Simulation summary

OSiMe3- and OH-terminated amorphous SiO₂ (2.1 and 2.1 per nm², respectively), O atom (in O3; bonded to 2 O) of reacted O3 (turned into CH3O3 (with CH3 from the slab, on Si)), coverage 0.69 per nm² by r²SCAN+rVV10 (remark: one small patch, and a learned potential made the glass; the surface is metastable, as it has a lower form; other products may be lower) => minimum O–O bond length 1.42 angstrom, O-O bond length (max) 1.47 angstrom, z coordinate relative to the highest non-hydrogen atom of the slab without adsorbate 0.6 angstrom